First-principles data

compound, symmetry, case, method, dNN(Ag–Si) at q = 0 [Å], dNN(Ag–Si) at q = -1 [Å]
FeSi-type RuSi, "P213, no. 198", interstitial silver (Ag_i), HSE06 hybrid DFT, 2.18, 2.18